Calculated properties

- calcium copper gallium silicide (Ca₃CuGa₃Si₂) (P6̄2m): DFT-r2SCAN plasma frequency 3.23 eV, rms Fermi velocity 6.60 ×10⁵ m/s, resistivity times mean free path 32.0 ×10⁻¹⁶ Ω m², lowest plasma frequency 3.13 eV, highest plasma frequency 3.43 eV, resistivity times mean free path along best axis 26.1 ×10⁻¹⁶ Ω m²
- rhodium bismuth sulfide (Rh₃Bi₂S₂) (R3̄m): DFT-r2SCAN plasma frequency 2.98 eV, rms Fermi velocity 3.82 ×10⁵ m/s, resistivity times mean free path 25.0 ×10⁻¹⁶ Ω m², lowest plasma frequency 2.86 eV, highest plasma frequency 3.21 eV, resistivity times mean free path along best axis 23.7 ×10⁻¹⁶ Ω m²
- Ca4Y3ScTe8 (R-3m): r²SCAN+rVV10 plasma frequency 3.54 eV, rms Fermi velocity 5.65 ×10⁵ m/s, resistivity times mean free path 23.5 ×10⁻¹⁶ Ω m², lowest plasma frequency 2.82 eV, highest plasma frequency 3.85 eV, resistivity times mean free path along best axis 20.1 ×10⁻¹⁶ Ω m²
- intermetallic Ti₄NbNi (P4/mmm): DFT-r2SCAN plasma frequency 3.65 eV, rms Fermi velocity 2.75 ×10⁵ m/s, resistivity times mean free path 11.4 ×10⁻¹⁶ Ω m², lowest plasma frequency 2.64 eV, highest plasma frequency 4.06 eV, resistivity times mean free path along best axis 9.12 ×10⁻¹⁶ Ω m²
- intermetallic Ti₃Rh₂In₃ (P6̄2m): DFT-r2SCAN plasma frequency 2.49 eV, rms Fermi velocity 3.22 ×10⁵ m/s, resistivity times mean free path 27.8 ×10⁻¹⁶ Ω m², lowest plasma frequency 1.77 eV, highest plasma frequency 3.51 eV, resistivity times mean free path along best axis 15.4 ×10⁻¹⁶ Ω m²
- Sn4Sb2P (R-3m): r²SCAN+rVV10 plasma frequency 4.85 eV, rms Fermi velocity 8.99 ×10⁵ m/s, resistivity times mean free path 20.1 ×10⁻¹⁶ Ω m², lowest plasma frequency 3.66 eV, highest plasma frequency 5.34 eV, resistivity times mean free path along best axis 16.9 ×10⁻¹⁶ Ω m²
- barium palladium germanide (Ba₂Pd₅Ge₃) (Ibam): DFT-r2SCAN plasma frequency 3.05 eV, rms Fermi velocity 3.59 ×10⁵ m/s, resistivity times mean free path 21.1 ×10⁻¹⁶ Ω m², lowest plasma frequency 2.60 eV, highest plasma frequency 3.70 eV, resistivity times mean free path along best axis 14.7 ×10⁻¹⁶ Ω m²
- Ti3RhN (Cmcm): DFT-r2SCAN plasma frequency 2.61 eV, rms Fermi velocity 3.04 ×10⁵ m/s, resistivity times mean free path 23.1 ×10⁻¹⁶ Ω m², lowest plasma frequency 1.98 eV, highest plasma frequency 2.97 eV, resistivity times mean free path along best axis 18.2 ×10⁻¹⁶ Ω m²
- intermetallic IrPt₂Ag (R3̄m): DFT-r2SCAN plasma frequency 5.89 eV, rms Fermi velocity 5.42 ×10⁵ m/s, resistivity times mean free path 8.28 ×10⁻¹⁶ Ω m², lowest plasma frequency 3.80 eV, highest plasma frequency 6.69 eV, resistivity times mean free path along best axis 6.36 ×10⁻¹⁶ Ω m²
- Ba2MgZn3Si4 (P-4m2): DFT-r2SCAN plasma frequency 4.36 eV, rms Fermi velocity 8.74 ×10⁵ m/s, resistivity times mean free path 24.6 ×10⁻¹⁶ Ω m², lowest plasma frequency 1.36 eV, highest plasma frequency 5.25 eV, resistivity times mean free path along best axis 17.2 ×10⁻¹⁶ Ω m²
- Ba2MgPt4Sn3 (P-4m2): DFT-r2SCAN plasma frequency 4.00 eV, rms Fermi velocity 5.00 ×10⁵ m/s, resistivity times mean free path 16.8 ×10⁻¹⁶ Ω m², lowest plasma frequency 3.24 eV, highest plasma frequency 4.33 eV, resistivity times mean free path along best axis 14.2 ×10⁻¹⁶ Ω m²
- intermetallic Sc₁₁Ir₄Al₉ (Cmmm): DFT-r2SCAN plasma frequency 2.68 eV, rms Fermi velocity 3.46 ×10⁵ m/s, resistivity times mean free path 27.3 ×10⁻¹⁶ Ω m², lowest plasma frequency 1.62 eV, highest plasma frequency 3.78 eV, resistivity times mean free path along best axis 16.7 ×10⁻¹⁶ Ω m²
- zinc aluminum fluoride (ZnAlF₆) (R3̄): DFT-r2SCAN plasma frequency 0.80 eV, rms Fermi velocity 0.49 ×10⁵ m/s, resistivity times mean free path 42.6 ×10⁻¹⁶ Ω m², lowest plasma frequency 0.73 eV, highest plasma frequency 0.83 eV, resistivity times mean free path along best axis 40.8 ×10⁻¹⁶ Ω m²
- calcium ruthenium germanide (CaRu₂Ge₂) (I4/mmm): DFT-r2SCAN plasma frequency 2.96 eV, rms Fermi velocity 4.13 ×10⁵ m/s, resistivity times mean free path 24.1 ×10⁻¹⁶ Ω m², lowest plasma frequency 2.17 eV, highest plasma frequency 3.28 eV, resistivity times mean free path along best axis 19.9 ×10⁻¹⁶ Ω m²
- intermetallic Ti₈Mo₂Rh (C2/m): DFT-r2SCAN plasma frequency 2.97 eV, rms Fermi velocity 2.36 ×10⁵ m/s, resistivity times mean free path 14.7 ×10⁻¹⁶ Ω m², lowest plasma frequency 2.69 eV, highest plasma frequency 3.11 eV, resistivity times mean free path along best axis 13.1 ×10⁻¹⁶ Ω m²
- sodium gold plutonium sulfide (Na₄AuPu₃S₈) (C2/m): DFT-r2SCAN plasma frequency 0.91 eV, rms Fermi velocity 1.51 ×10⁵ m/s, resistivity times mean free path 93.5 ×10⁻¹⁶ Ω m², lowest plasma frequency 0.18 eV, highest plasma frequency 1.45 eV, resistivity times mean free path along best axis 37.3 ×10⁻¹⁶ Ω m²
- intermetallic Sr₃Pd₄Ga₄ (I4̄3m): DFT-r2SCAN plasma frequency 2.75 eV, rms Fermi velocity 5.09 ×10⁵ m/s, resistivity times mean free path 34.5 ×10⁻¹⁶ Ω m²
- intermetallic V₂IrAl (F4̄3m): DFT-r2SCAN plasma frequency 3.15 eV, rms Fermi velocity 3.03 ×10⁵ m/s, resistivity times mean free path 16.8 ×10⁻¹⁶ Ω m², spin polarisation of current -97 %
- scandium rhodium carbide (ScRh₃C) (Pm3̄m): DFT-r2SCAN plasma frequency 1.00 eV, rms Fermi velocity 2.78 ×10⁵ m/s, resistivity times mean free path 169 ×10⁻¹⁶ Ω m²
- intermetallic ScZrPtZn (Pmmm): DFT-r2SCAN plasma frequency 3.83 eV, rms Fermi velocity 4.32 ×10⁵ m/s, resistivity times mean free path 15.3 ×10⁻¹⁶ Ω m², lowest plasma frequency 3.26 eV, highest plasma frequency 4.52 eV, resistivity times mean free path along best axis 12.1 ×10⁻¹⁶ Ω m²
- intermetallic Zn₂Ga₅ (C2/c): DFT-r2SCAN plasma frequency 8.99 eV, rms Fermi velocity 13.0 ×10⁵ m/s, resistivity times mean free path 8.41 ×10⁻¹⁶ Ω m², lowest plasma frequency 7.66 eV, highest plasma frequency 9.78 eV, resistivity times mean free path along best axis 7.16 ×10⁻¹⁶ Ω m²
- intermetallic WMoNi₂ (Pm): DFT-r2SCAN plasma frequency 5.39 eV, rms Fermi velocity 4.05 ×10⁵ m/s, resistivity times mean free path 7.84 ×10⁻¹⁶ Ω m², lowest plasma frequency 3.78 eV, highest plasma frequency 7.03 eV, resistivity times mean free path along best axis 5.47 ×10⁻¹⁶ Ω m²
- nickel tin germanide (Ni₂SnGe) (P6̄m2): DFT-r2SCAN plasma frequency 6.90 eV, rms Fermi velocity 7.73 ×10⁵ m/s, resistivity times mean free path 8.39 ×10⁻¹⁶ Ω m², lowest plasma frequency 4.86 eV, highest plasma frequency 7.72 eV, resistivity times mean free path along best axis 6.77 ×10⁻¹⁶ Ω m²
- Sc3Co7B2 (R-3m): DFT-r2SCAN plasma frequency 1.66 eV, rms Fermi velocity 1.68 ×10⁵ m/s, resistivity times mean free path 33.4 ×10⁻¹⁶ Ω m², lowest plasma frequency 1.58 eV, highest plasma frequency 1.80 eV, resistivity times mean free path along best axis 30.7 ×10⁻¹⁶ Ω m²